{"formula": "NiFe2Mo", "sg": "I-4m2", "xc": "r2SCAN", "interband part of Im ε(ω) at a photon energy of 3 eV": 32, "interband part of Im ε(ω) at a photon energy of 5 eV": 8.6}
{"formula": "BaGeV2O8", "sg": "P-3", "xc": "r2SCAN", "m_e* in the ab plane [m₀]": 2.6, "effective electron mass in the c direction [m₀]": 5.0}
{"formula": "NiCeAsH2", "sg": "P63/mmc", "xc": "r2SCAN", "minimum Ni–H interatomic distance [Å]": 1.57, "minimum Ni–As interatomic distance [Å]": 2.39, "minimum Ce–H interatomic distance [Å]": 2.45}
{"formula": "IrY6Si2", "sg": "P-62m", "xc": "r2SCAN", "calculated bandgap [eV]": 0.00}